Simulation summary

Ti$_2$CrMnO$_6$ (titanium chromium manganese oxide) (P1, #1) | PBE+U | length of lattice vector a: 5.119 Å | b lattice parameter: 5.182 Å | lattice parameter c: 5.564 Å